Computed values

Within r2SCAN meta-GGA, Hᵢ–Si_La in A-La₂O₃ (in the q = 0 charge state) (remark: such values missed their lab check, which had only other elements) is found to have an initial-state shift in La 3d core-electron binding energy (ΔCEBE) from its perfect-crystal value, for a single atom 2.0 Å from the defect center of 0.23 eV, an initial-state La 3d core-level binding-energy shift relative to the perfect crystal, averaged over 2 atoms 2.5 Å from the defect center of 0.28 eV and an initial-state shift in La 3d core-electron binding energy (ΔCEBE) from its perfect-crystal value, for a single atom 4.8 Å from the defect center of 0.19 eV.